Calculated properties

Task: estimate the PBE+D3(BJ) result for an atomically thin sheet of 1T-TiSe2 (2 layers thick).
Answer: work function φ 5.33 eV

Task: estimate the HSE03 result for the (010) surface of Y2Hf2O7 (C2/m) (14.1 Å film).
Answer: electron affinity χ 1.74 eV

Q: What does GGA-PBEsol give for the fcc LaH3(110) surface (9.7-Å-thick slab)?
A: The calculated energy band gap is 0.54 eV.
When bulk LaH3 (Fm-3m) is measured, the optical gap is 1.87 eV.

Q: What does GGA-PBEsol give for Mg2ZnO3 (P-3m1, no. 164)?
A: The calculated largest energy gap near the Fermi level is 2.220 eV and the calculated highest occupied to lowest unoccupied eigenvalue gap is 2.220 eV.

Task: estimate the r²SCAN result for a neutral O vacancy (next to 3 Al and 1 Mg) in MgCdAl4O8 (F-43m) (28-atom cell).
Answer: avg. 1NN radial relaxation around the defect (+ outward, − inward) -0.015 angstrom and largest host-atom relaxation distance 0.115 angstrom

Q: What does GGA-PBEsol give for PdPtSe2S2 (P-1, no. 2)?
A: The volumetric mass density is 6.911 g cm⁻³, the ⟨dNN⟩ is 2.284 angstrom, the unit-cell edge length a is 5.546 angstrom, the lattice parameter b is 5.651 angstrom, the lattice constant c is 8.033 angstrom and the mean nearest-neighbour (NN) distance of palladium for a coordination number of 4 is 2.375 angstrom.

Task: estimate the MS2 result for Hf5Ga3 (P63/mcm, no. 193).
Answer: electronic density of states near the Fermi level (within about 0.4 eV) 0.707 states/eV per atom

Task: estimate the vdW-DF-cx result for the (100) surface of MgPbO2 (P4/nmm) (4.8 Å film).
Answer: calculated energy band gap 0.00 eV

Task: estimate the EDIP (force field) result for the point defect v_Si (q = 0) (site 2 of 4) in Si (C2/m, no. 12) (48-atom cell, μi = μi(pure element)).
Answer: E_f 2.87 eV

Task: estimate the GGA-PBE result for the NaLaCd4P4(100) surface (P2/m, no. 10) (14.0-Å-thick slab).
Answer: electron affinity χ 3.26 eV

Task: estimate the GGA-PBE result for the (100) surface of SrIn2Al2 (Imm2) (4.7 Å film).
Answer: surface energy γ 0.62 J/m2

Q: What does GGA-PBEsol give for the L12 TiPd3(111) surface (6.7-Å-thick slab)?
A: The electronic density of states near the Fermi level (within about 0.2 eV) is 0.482 states/eV per atom.